First-principles data

CsSc₃Cu₂Te₆ [C2/m], Cu_Sc[0] defect (6-fold site), 36-site supercell, all Δμ = 0 relative to the elemental phases by HSE06 (remark: doubtful: it includes the strain energy of another functional's geometry) -> defect formation enthalpy ΔHf 4.78 eV
Y₃N₂ [R3̄m], Nᵢ[0] defect, N-rich limit, 35-atom supercell by LDA (remark: doubtful: it includes the strain energy of another functional's geometry) -> defect formation enthalpy ΔHf -3.53 eV